Computed values

At the ωB97X-D3(BJ) level, the reactant complex of the gas-phase reaction Hf(CH3O)3Cp + Si(OH)2(OSiH3)2 → Hf(OSi(OH)(OSiH3)2)(CH3O)2Cp + CH3OH (singlet; second reactant: a molecular model of a geminal silanol; surface modeled: silica) shows an entropy at 298 K and 1 bar relative to the separated reactants of -270.5 J/(mol K), a Hf-O distance (additional bond between the two reactants) of 2.25 Å, a Hf-O Mayer bond order (additional bond between the two reactants) of 0.33, a O-Si distance (additional bond between the two reactants) of 1.90 Å, a O-Si Mayer bond order (additional bond between the two reactants) of 0.58 and a total Hirshfeld charge on the first reactant's atoms of 0.22 e. At the ωB97X-D3(BJ) level, the reactant complex of the gas-phase abstraction Ru(cymene)(chd) + OH → Ru(cyclo[C(C(CH3)2)CHCHC(CH3)CHCH])(chd) + H2O (doublet; chd: 1,3-cyclohexadiene, cymene: p-cymene) shows an entropy at 298 K and 1 bar relative to the separated reactants of -118.7 J/(mol K), a Ru-O distance (additional bond between the two reactants) of 1.96 Å, a Ru-O Mayer bond order (additional bond between the two reactants) of 0.81, a total Hirshfeld charge on the first reactant's atoms of 0.31 e and a net spin population on the first reactant's atoms of 0.97. According to ωB97X-D3(BJ), the product complex of the gas-phase ligand exchange Ir(acac)(CO)2 + AlI3 → IrI(CO)2 + Al(acac)I2 (singlet; acac: acetylacetonate) has an entropy at 298 K and 1 bar relative to the separated reactants of -176.5 J/(mol K), a Ir-I distance (additional bond between the two reactants) of 2.68 Å, a Ir-I Mayer bond order (additional bond between the two reactants) of 0.48 and a total Hirshfeld charge on the first reactant's atoms of -0.02 e. At the ωB97X-D3(BJ) level, the reactant complex of the gas-phase abstraction Ru(EtCp)(dmpd) + OH → Ru(cyclo[C(CH2CH2)CHCHCHCH])(dmpd) + H2O (doublet; dmpd: 2,4-dimethylpentadienyl) shows an entropy at 298 K and 1 bar relative to the separated reactants of -125.8 J/(mol K), a Ru-O distance (additional bond between the two reactants) of 1.98 Å, a Ru-O Mayer bond order (additional bond between the two reactants) of 0.82, a total Hirshfeld charge on the first reactant's atoms of 0.28 e and a net spin population on the first reactant's atoms of 0.85.